Calculated properties

## Cu5Al4 (I4/mmm)
r²SCAN results
stiffness matrix element C11: 200 GPa
stiffness matrix element C12: 95.6 GPa
stiffness matrix element C13: 102 GPa
stiffness matrix element C33: 197 GPa
stiffness matrix element C44: 60.9 GPa
stiffness matrix element C66: 38.1 GPa

## Sn(IO3)4 (P-1)
r²SCAN+rVV10 results
stiffness matrix element C11: 63.5 GPa
stiffness matrix element C12: 33.9 GPa
stiffness matrix element C13: 25.2 GPa
stiffness matrix element C22: 51.1 GPa
stiffness matrix element C23: 35.4 GPa
stiffness matrix element C33: 90.2 GPa

## Sr3Cu2RuO9 (P-3m1)
r²SCAN results
stiffness matrix element C11: 263 GPa
stiffness matrix element C12: 108 GPa
stiffness matrix element C13: 96.6 GPa
stiffness matrix element C33: 268 GPa
stiffness matrix element C44: 69.7 GPa
stiffness matrix element C14: 13.7 GPa

## LaAgSi2 (Cmcm)
r²SCAN results
stiffness matrix element C11: 154 GPa
stiffness matrix element C12: 66.3 GPa
stiffness matrix element C13: 48.6 GPa
stiffness matrix element C22: 173 GPa
stiffness matrix element C23: 65.8 GPa
stiffness matrix element C33: 150 GPa

## Ba5Mg18Si13 (P-62m)
r²SCAN results
stiffness matrix element C11: 109 GPa
stiffness matrix element C12: 28.1 GPa
stiffness matrix element C13: 23.3 GPa
stiffness matrix element C33: 110 GPa
stiffness matrix element C44: 39.1 GPa

## Sr2YPtO6 (P21/c)
r²SCAN results
stiffness matrix element C11: 218 GPa
stiffness matrix element C12: 131 GPa
stiffness matrix element C13: 105 GPa
stiffness matrix element C22: 219 GPa
stiffness matrix element C23: 88.6 GPa
stiffness matrix element C33: 259 GPa

## ZrTi2Al (Cmcm)
r²SCAN results
stiffness matrix element C44: 61.9 GPa
stiffness matrix element C55: 62.4 GPa
stiffness matrix element C66: 55.2 GPa

## InI (Cmcm)
r²SCAN+rVV10 results
stiffness matrix element C11: 30.1 GPa
stiffness matrix element C12: 11.4 GPa
stiffness matrix element C13: 18.8 GPa
stiffness matrix element C22: 36.1 GPa
stiffness matrix element C23: 8.4 GPa
stiffness matrix element C33: 27.2 GPa

## ZrCr2Al4 (I4/mmm)
r²SCAN results
stiffness matrix element C11: 206 GPa
stiffness matrix element C12: 78.1 GPa
stiffness matrix element C13: 36.1 GPa
stiffness matrix element C33: 242 GPa
stiffness matrix element C44: 90.1 GPa
stiffness matrix element C66: 99.5 GPa

## Mo3PtGaN (P213)
r²SCAN results
stiffness matrix element C11: 405 GPa
stiffness matrix element C12: 210 GPa
stiffness matrix element C44: 125 GPa

## LaAuAl2 (Cmcm)
r²SCAN results
stiffness matrix element C11: 144 GPa
stiffness matrix element C12: 75.7 GPa
stiffness matrix element C13: 70.1 GPa
stiffness matrix element C22: 156 GPa
stiffness matrix element C23: 35.7 GPa
stiffness matrix element C33: 145 GPa

## Nb2Ru3Al (P4/mmm)
r²SCAN results
stiffness matrix element C11: 340 GPa
stiffness matrix element C12: 199 GPa
stiffness matrix element C13: 178 GPa
stiffness matrix element C33: 378 GPa
stiffness matrix element C44: 93.1 GPa
stiffness matrix element C66: 113 GPa

## Ca8BiSb5 (I-4)
r²SCAN+rVV10 results
stiffness matrix element C11: 79.5 GPa
stiffness matrix element C12: 23.7 GPa
stiffness matrix element C13: 22.4 GPa
stiffness matrix element C33: 84.8 GPa
stiffness matrix element C44: 17.1 GPa
stiffness matrix element C66: 14.6 GPa

## CaCo2SiC (Cmcm)
r²SCAN results
stiffness matrix element C44: 67.1 GPa
stiffness matrix element C55: 114 GPa
stiffness matrix element C66: 86.2 GPa

## YIn4 (Imma)
r²SCAN results
stiffness matrix element C44: 17.4 GPa
stiffness matrix element C55: 27.4 GPa
stiffness matrix element C66: 25.4 GPa

## C4H14Br4N2Pd (P21/c)
r²SCAN+rVV10 results
stiffness matrix element C44: 11.8 GPa
stiffness matrix element C55: 11.8 GPa
stiffness matrix element C66: 7.2 GPa
stiffness matrix element C15: -4.9 GPa
stiffness matrix element C25: -1.3 GPa
stiffness matrix element C35: 0.6 GPa

## BaAg2Cl6 (Immm)
r²SCAN+rVV10 results
stiffness matrix element C11: 62.0 GPa
stiffness matrix element C12: 37.7 GPa
stiffness matrix element C13: 39.1 GPa
stiffness matrix element C22: 46.1 GPa
stiffness matrix element C23: 17.8 GPa
stiffness matrix element C33: 87.7 GPa

## TiNbO4 (Cmmm)
r²SCAN+U results
stiffness matrix element C44: 98.8 GPa
stiffness matrix element C55: 110 GPa
stiffness matrix element C66: 36.3 GPa

## Zr3NiRhPdAl3 (P-6)
r²SCAN results
stiffness matrix element C11: 234 GPa
stiffness matrix element C12: 91.5 GPa
stiffness matrix element C13: 130 GPa
stiffness matrix element C33: 186 GPa
stiffness matrix element C44: 88.2 GPa

## ordered Sr0.3Ca0.7 (C2/m)
r²SCAN results
stiffness matrix element C11: 28.5 GPa
stiffness matrix element C12: 13.0 GPa
stiffness matrix element C13: 4.6 GPa
stiffness matrix element C22: 19.6 GPa
stiffness matrix element C23: 13.6 GPa
stiffness matrix element C33: 28.5 GPa

## CaO (P63/mmc)
r²SCAN results
stiffness matrix element C11: 125 GPa
stiffness matrix element C12: 96.5 GPa
stiffness matrix element C13: 50.0 GPa
stiffness matrix element C33: 207 GPa
stiffness matrix element C44: 63.6 GPa

## GdZn12 (I4/mmm)
r²SCAN results
stiffness matrix element C11: 202 GPa
stiffness matrix element C12: 34.6 GPa
stiffness matrix element C13: 56.6 GPa
stiffness matrix element C33: 152 GPa
stiffness matrix element C44: 64.6 GPa
stiffness matrix element C66: 53.4 GPa

## Mg2OSe (Pmmn)
r²SCAN results
stiffness matrix element C44: 65.3 GPa
stiffness matrix element C55: 32.8 GPa
stiffness matrix element C66: 89.0 GPa

## SrPt3Si2 (P6/mmm)
r²SCAN results
stiffness matrix element C11: 164 GPa
stiffness matrix element C12: 122 GPa
stiffness matrix element C13: 139 GPa
stiffness matrix element C33: 307 GPa
stiffness matrix element C44: 66.0 GPa